Computed values

- monoclinic AlGaNb<sub>2</sub>O<sub>8</sub> (No. 8), -0.5% [001] uniaxial strain: GW (G₀W₀@r²SCAN) computed E<sub>g</sub> (direct) 5.819 eV
- tetragonal Ge<sub>9</sub>C (No. 82): DFT-PBEsol effective mass of electrons 0.02 mₑ
- tetragonal Zr<sub>4</sub>TiC<sub>4</sub> (No. 87): DFT-r2SCAN B<sub>0</sub> 186 GPa
- orthorhombic SbGa<sub>2</sub>NAs<sub>2</sub> (No. 44): SevenNet-l3i5 (machine-learned potential) mean atomic volume 21.4 Å^3/atom